Calculated properties

Y3Ni2Si2 (Immm), (100) surface, 8.0 Å film by HSE06 hybrid DFT (remark: doubtful: it includes the strain energy of another functional's geometry) -> specific surface energy 1.6 J m-2
Fe-Co compound Fe2Co (P-6m2), (11-20) face, 4.9-Å-thick slab by DFT (PBEsol) (remark: doubtful) -> specific surface energy 3.1 J m-2
lanthanum copper nickel germanide (LaCuNiGe2) (I-4m2), (1 0 0) face, 4.2-Å-thick slab by SG4 (remark: doubtful: it includes the strain energy of another functional's geometry) -> specific surface energy 1.5 J m-2
scandium palladium silicide (ScPdSi) (P-6m2), (11-20) face, 4.2-Å-thick slab by DFT (PBEsol) -> specific surface energy 1.9 J m-2
silver manganese oxide (AgMnO2) (C2/m), (1 0 0) face, 10.7-Å-thick slab by vdW-DF-C09 (remark: not the ground state; doubtful: it includes the strain energy of another functional's geometry) -> specific surface energy 0.7 J m-2
Pd-Zn-In compound Pd8ZnIn2 (C2/m), (1 1 0) face, 3.9-Å-thick slab by PET-OMat-S (machine-learned potential) -> specific surface energy 1.4 J m-2
CdSn3Te4 (P4/mmm), (110) surface, 15.5 Å film by r2SCAN meta-GGA -> specific surface energy 0.2 J m-2
RhAsS (1 1 0) surface (P213), 4.1-Å-thick slab by r²SCAN+D3(BJ)-ATM -> specific surface energy 1.7 J m-2
Ca2Ir2Ni (Immm), (100) surface, 10.8 Å film by DFT-LDA (remark: doubtful: it includes the strain energy of another functional's geometry) -> specific surface energy 1.6 J m-2
Y2SiSe (1 0 1) surface (I41/amd), 10.3-Å-thick slab by r²SCAN+SOC (remark: doubtful: it includes the strain energy of another functional's geometry) -> specific surface energy 1.0 J m-2
Ga5PAs3Sb (0 1 0) surface (Cm), 8.1-Å-thick slab by HSE06 hybrid DFT -> specific surface energy 0.6 J m-2
YMn2PN (1 0 0) surface (Cmcm), 3.6-Å-thick slab by PET-OMat-S (machine-learned potential) -> specific surface energy 1.7 J m-2
Nb-Pd-Au compound Nb5Pd4Au (P4/mmm), (1 0 1) face, 11.1-Å-thick slab by DFT-LDA (remark: doubtful: it includes the strain energy of another functional's geometry) -> specific surface energy 2.7 J m-2
W6Mo (I4/mmm), (101) surface, 9.4 Å film by WC (remark: doubtful: it includes the strain energy of another functional's geometry) -> specific surface energy 4.3 J m-2
Ti-Ni compound TiNi8 (I4/mmm), (1 0 0) face, 14.9-Å-thick slab by r2SCAN meta-GGA -> specific surface energy 2.6 J m-2
Yb-Pb compound YbPb3 (Pm-3m), (1 1 1) face, 5.6-Å-thick slab by HSE06 hybrid DFT (remark: doubtful: it includes the strain energy of another functional's geometry) -> specific surface energy 0.5 J m-2
AlTiSiN (10-10) surface (P63mc), 7.4-Å-thick slab by DFT (PBEsol) (remark: doubtful: the cells may differ in a second way, such as a distortion that only some of them made, so their differences needn't come from the stated change) -> specific surface energy 1.4 J m-2
Ag-Al compound AgAl8 (I4/mmm), (1 0 1) face, 10.9-Å-thick slab by DFT-LDA (remark: doubtful: it includes the strain energy of another functional's geometry) -> specific surface energy 1.2 J m-2
strontium magnesium tin nitride (SrMg3SnN4) (Cm), (0 1 0) face, 5.2-Å-thick slab by r2SCAN meta-GGA -> specific surface energy 1.7 J m-2
PbSbO2I (1 0 0) surface (Cmcm), 11.5-Å-thick slab by HISS (remark: doubtful: it includes the strain energy of another functional's geometry) -> specific surface energy 0.4 J m-2
Y-Hf-Ni-Al compound YHfNi2Al4 (Amm2), (0 1 0) face, 10.1-Å-thick slab by HSE06 hybrid DFT (remark: doubtful: it includes the strain energy of another functional's geometry) -> specific surface energy 1.9 J m-2
In2PAs (1 0 0) surface (Pmn21), 4.2-Å-thick slab by r²SCAN+SOC (remark: doubtful: it includes the strain energy of another functional's geometry) -> specific surface energy 0.5 J m-2
In-Sn compound In2Sn7 (P-31m), (10-10) face, 9.9-Å-thick slab by DFT-LDA (remark: doubtful: it includes the strain energy of another functional's geometry) -> specific surface energy 0.5 J m-2
Zr-Ru-Ga compound Zr2RuGa3 (P63/mmc), (10-10) face, 4.5-Å-thick slab by DFT (PBEsol) -> specific surface energy 1.7 J m-2
Cs2TeCl4Br2 (1 0 0) surface (I4/mmm), 15.1-Å-thick slab by DFT-LDA (remark: doubtful: it includes the strain energy of another functional's geometry) -> specific surface energy 0.1 J m-2
strontium calcium indium nitride (Sr2Ca2In2N) (I41/amd), (1 1 0) face, 9.1-Å-thick slab by r²SCAN+D3(BJ)-ATM (remark: doubtful: it includes the strain energy of another functional's geometry) -> specific surface energy 0.9 J m-2
Cd2HgSSe2 (P3m1), (11-20) surface, 10.6 Å film by vdW-DF-cx (remark: doubtful: it includes the strain energy of another functional's geometry) -> specific surface energy 0.4 J m-2
CdHgS2 (Pna21), (100) surface, 14.3 Å film by Stillinger-Weber (force field) -> specific surface energy 0.7 J m-2
ScRhPtIn (I-4m2), (100) surface, 8.5 Å film by DFT (PBEsol) -> specific surface energy 1.6 J m-2
YMn2Si2 (I4/mmm), (100) surface, 7.7 Å film by vdW-DF-C09 (remark: doubtful: it includes the strain energy of another functional's geometry) -> specific surface energy 2.6 J m-2
nickel tantalum oxide (NiTaO4) (I41md), (1 1 0) face, 11.6-Å-thick slab by DFT (PBEsol) -> specific surface energy 1.0 J m-2
cadmium oxide (CdO) (I4/m), (1 1 0) face, 12.8-Å-thick slab by PBEsol+D3(BJ) -> specific surface energy 0.7 J m-2 [expt.: CdO (Fm-3m): mean surface energy 0.5 J/m² (rough surface enthalpy from heat of dissolution of powder, heat of solution calorimetry)]